r2SCAN meta-GGA predicts that a neutral Cd interstitial in Cd3ZnS4 (P-43m) (32-atom cell) has a maximum displacement of a host atom from its unrelaxed position of 0.207 Å.

DFT (PBE) predicts that a (001) surface slab of AgBaO2 (~9 Å thick, indexed on the ordered crystal's axes, outermost Ba replaced by K) has a mean NN distance of 2.191 Å, a vertical distance between the top and bottom atoms of 6.750 Å and a nearest-neighbor distance between a substituted site and the rest of the film of 2.745 Å.

DFT-LDA predicts that Pb on the Ta site (3-fold site) in NbTa2N3 (#174) (substituted fraction x = 1/12) (remark: doubtful: it includes the strain energy of another functional's geometry) has a substitutional energy of 5.8 eV.

Measurements on SiC (4H, P63mc) find an electron affinity of 3.6 eV (300 K). DFT (PBEsol) gives the (11-20) surface of SiC (P-6m2) (7.7 Å film) a CBM depth below vacuum of 4.4 eV.

r2SCAN meta-GGA gives the (010) surface of WHfO4 (#65) (slab thickness = 3.5 Å) (remark: doubtful: it includes the strain energy of another functional's geometry) a surface energy γ of 1.2 J m-2.

DFT (PBE) predicts that the (110) surface of Li2Au5 (C2/m) (8.0 Å film) has a WF of 4.5 eV.

DFT (PBEsol) gives the (100) surface of monoclinic sodium nickel dioxide (slab thickness = 10.0 Å) a WF of 5.2 eV.

DFT (PBE) gives Ba3HfTi2O9 (P-3m1) a calculated VBM–CBM gap of 2.1 eV.

DFT (PBE) predicts that the (110) surface of L10 MnNi (#123) (slab thickness = 8.2 Å) has a surface energy γ of 1.7 J m-2.

DFT (PBE) predicts that the (11-20) surface of GaAl2AsSb2 (P3m1) (4.3 Å film) has a CBM depth below vacuum of 3.7 eV.

DFT-LDA gives the (10-10) surface of copper monoxide (#186) (slab thickness = 8.1 Å) a density of electronic states g(E) within roughly 0.2 eV on either side of the Fermi level of 1.056 states/eV per atom.

PBE+D3(BJ) predicts that a two-dimensional (2D) nanosheet of MoSeTe (#164) (2-layer-thick film) has an ionisation energy of 4.1 eV.